A freestanding (0001) thin film (t = 1.08 nm) of hexagonal Os (space group P6_3/mmc) (5 atomic layers thick, top surface covered by an ordered fluorine overlayer at 7.7 atoms nm⁻²) was studied in PBEsol on rescaled r2SCAN geometries (remark: not checked against measurements), where its surface binding energy per adsorbed F atom with respect to ½ F2 (negative if favourable, not ZPE-corrected) equals -2.91 eV.
A freestanding (111) thin film (t = 0.76 nm) of cubic CoSi (space group P2_13) (asymmetric 12-layer slab, Co-terminated top cut 0.71 Å above the underlying Si layer, ordered F adlayer of 3 atoms nm⁻² on top) was studied in RPBE on rescaled r2SCAN geometries (remark: not checked against measurements), where its surface binding energy per adsorbed F atom with respect to ½ F2 (negative if favourable, not ZPE-corrected) equals -3.40 eV.